compound	symmetry	functional	density of states within about 0.4 eV of the Fermi energy [states/eV per atom]
NbRu2Al	Fm-3m	WC	0.116